Calculated properties

YInN₂ (space group R3̄m)
functional: DFT-PBEsol
lattice parameter a: 3.407 Å
lattice parameter c: 15.96 Å
density ρ: 7.193 g/cm³
avg. NN distance r_NN: 2.373 Å
smallest first-neighbour distance of yttrium: 2.377 Å
longest Y–neighbour distance in the first coordination sphere: 2.377 Å

33R-silicon carbide
functional: DFT (LDA)
lattice parameter a: 3.067 Å
lattice parameter c: 82.77 Å
density ρ: 3.259 g/cm³
avg. NN distance r_NN: 1.878 Å
smallest first-neighbour distance of silicon: 1.877 Å
longest Si–neighbour distance in the first coordination sphere: 1.887 Å
experiment: a = 3.073, c = 82.94 Å (33R, hexagonal axes); SiC (4H, P63mc): density = 3.22 g/cm³ (298 K, from lattice parameters)